Formula  Theory  Remark  Allen-Feldman thermal conductivity at 100 K [W/mK]  Allen-Feldman thermal conductivity at 150 K [W/mK]  Allen-Feldman thermal conductivity at 200 K [W/mK]  Allen-Feldman thermal conductivity at 250 K [W/mK]  Allen-Feldman thermal conductivity at 400 K [W/mK]  Allen-Feldman thermal conductivity at 500 K [W/mK]
a-Hf0.84Mg0.16O1.32N0.35  r2SCAN+rVV10  a learned potential made the glass; this method failed its lab check; its conductivities tend to be low  0.397  0.545  0.660  0.744  0.881  0.924
a-Ta2O5-BaO (molar ratio 42.9:57.1)  r2SCAN+rVV10  a learned potential made the glass; this method failed its lab check; its conductivities tend to be low  0.288  0.357  0.406  0.443  0.505  0.525